Task: estimate the B3LYP-D4/C-PCM with 12 explicit outer waters result for [Fe(C4H3O6)(H2O)3](aq) (octahedral, sextet, ligand bound by 1 alcohol O and 2 carboxyl O, protonated at alcohol O; ligand, in any protonation state: L-tartrate).
Answer: mean bond length from Fe to the ligand's alcohol O 1.946 Å, average Fe–O(carboxyl) bond length 2.034 Å, average Fe–OH₂ bond length 2.078 Å, number of H-bonds donated to outer-shell waters 7 and count of accepted hydrogen bonds from outer-sphere water 8